First-principles data

PBEsol+DMFT gives VW2CN2 (C2) (at 15 GPa) a largest long-lived d-shell local moment in the paramagnetic state of 0.120 μ_B, a maximum instantaneous local moment of a d shell of 1.694 μ_B and a quasiparticle mass renormalisation of 1.119.